Computed values

Task: estimate the SevenNet-0 (machine-learned potential) result for Cd8S5SeTe2 (Pmm2).
Answer: shear modulus (Hill average) 12.85 GPa, Young's modulus (Hill average) 35.15 GPa, Poisson's ratio (Hill average) 0.368, longitudinal speed of sound in a polycrystal 3.510 km/s, transverse speed of sound in a polycrystal 1.604 km/s and elastic Debye temperature 175.2 K

Task: estimate the PET-OMat-S (machine-learned potential) result for CaIr2RhAl4 (R-3m).
Answer: shear modulus (Hill average) 55.84 GPa, Young's modulus (Hill average) 139.4 GPa, elastic constant C11 249.0 GPa, elastic constant C12 90.62 GPa, elastic constant C13 45.68 GPa and elastic constant C33 90.68 GPa

Task: estimate the EAM (force field) result for Cu2CoZr (Fmmm, #69) (remark: doubtful: it relaxed to a cell whose proportions differ from the given one's by over 8%).
Answer: shear modulus (Hill average) 24.84 GPa, Young's modulus (Hill average) 70.17 GPa, elastic constant C11 148.6 GPa, elastic constant C12 146.1 GPa, elastic constant C13 112.5 GPa and elastic constant C33 164.4 GPa

Task: estimate the MACE-MPA-0 (machine-learned potential) result for AlZn2PdPt2Ti3 (Amm2, #38).
Answer: shear modulus (Hill average) 50.61 GPa, Young's modulus (Hill average) 135.9 GPa, Poisson's ratio (Hill average) 0.342, longitudinal speed of sound in a polycrystal 4.717 km/s, transverse speed of sound in a polycrystal 2.309 km/s and elastic Debye temperature 309.6 K